Computed values

| crystal | space group | case | method | remark | result |
|---|---|---|---|---|---|
| AuSn2SiAs3 | Pc | - | r2SCAN+rVV10 | - | E_f -0.08 eV atom⁻¹ |
| Mg19SbC2ON7S2 | P63/mmc | - | DFT-r2SCAN | - | E_f -0.87 eV atom⁻¹ |
| Pb2TiO5 | P1 | - | r2SCAN+rVV10 | - | E_f -1.97 eV atom⁻¹ |
| Ca₂Fe₂TaN₅ | No. 166 | - | DFT-r2SCAN | - | calculated density 6.62 g cm⁻³; decomposition energy ΔEd (compound minus competing phases) 223 meV atom⁻¹; cohesive energy (E_coh) 5.26 eV atom⁻¹; density of states at the Fermi level 0.22 per eV per atom |
| Ca₃NbO₆ | No. 148 | - | DFT-r2SCAN | - | calculated density 3.58 g cm⁻³; decomposition energy ΔEd (compound minus competing phases) 99 meV atom⁻¹; cohesive energy (E_coh) 5.95 eV atom⁻¹; density of states at the Fermi level 0.75 per eV per atom |
| Cr₃SnS₈ | No. 166 | - | DFT-r2SCAN | - | μ_0M (r2SCAN) 0.31 T |
| Zn₂BeIn₄Te₉ | No. 5 | (111) facet | r2SCAN+rVV10 | - | γ_surf 0.52 J/m2 |
| Li₃WO₄(OH) | No. 9 | (131̄) facet | DFT-r2SCAN | - | γ_surf 0.67 J/m2 |
| Mg2CoH7 | Fm-3m | - | DFT-r2SCAN | - | calculated density 2.91 g cm⁻³; decomposition energy ΔEd (compound minus competing phases) 154 meV atom⁻¹; cohesive energy (E_coh) 2.55 eV atom⁻¹ |
| HgCrO4 | P21/c | - | DFT-HSE06 | - | theoretical minimum direct energy gap 3.23 eV; theoretical fundamental gap including spin–orbit effects 3.21 eV |
| MgZrTe₃ | No. 11 | - | r2SCAN+rVV10 | - | calculated density 5.64 g cm⁻³; decomposition energy ΔEd (compound minus competing phases) 22 meV atom⁻¹; cohesive energy (E_coh) 4.09 eV atom⁻¹; density of states at the Fermi level 0.08 per eV per atom |
| LiGaSn₇ | No. 215 | - | r2SCAN+rVV10 | - | net magnetization 0.00 Bohr magnetons per atom |
| Er4Mn3Ni13B4 | Amm2 | - | DFT-r2SCAN | 4f levels left out | theoretical band gap 0.00 eV |
| RhSbTeO₆ | No. 4 | - | r2SCAN+rVV10 | - | E_f -1.22 eV atom⁻¹ |
| BaCo₂N₂ | No. 140 | (001) facet | DFT-r2SCAN | - | electron work function 1.52 eV |
| Zr2WB4N | R-3m | - | DFT-r2SCAN | - | incompressibility 283 GPa |